DFT results

Crystal; Symmetry; System; Method; Remark; Classical hole-capture energy barrier from the crossing of the configuration-coordinate curves, initial charge +3 [eV]; Nonradiative hole capture barrier in the Marcus approximation, charge state +3 before capture [eV]
monoclinic hafnium dioxide; P21/c, monoclinic; Ir interstitial, total magnetization (μB): 1 for q = +4, 0 for q = +3; HISS; "an unsure charge correction; the host also self-traps holes; such barriers missed their lab check, and real ones can be far lower"; 0.02; 0.02